Computed values

Calculations on hexagonal scandium monotelluride (ScTe) (#194) with the Boltzmann equation for a metal (on r2SCAN's electron-phonon coupling, with PBEsol's spin-orbit correction) yield a r2SCAN electron mean free path at 300 K, including any spin-orbit correction of 4.2 nm, a phonon-limited electrical resistivity at 300 K (r2SCAN, including any spin-orbit correction) of 85.53 μΩ·cm, a r2SCAN resistivity of a square wire of width 8 nm at 300 K, including any spin-orbit correction of 95.2 μΩ·cm, a Drude scattering time τ at 300 K of 11.6 fs, a resistivity anisotropy ρ<sub>max</sub>/ρ<sub>min</sub> (r2SCAN, with any spin-orbit correction) of 2.07 and a lowest principal value of ρ<sub>e</sub>-ph at 300 K from r2SCAN with any correction for spin-orbit interaction of 70.78 μΩ·cm.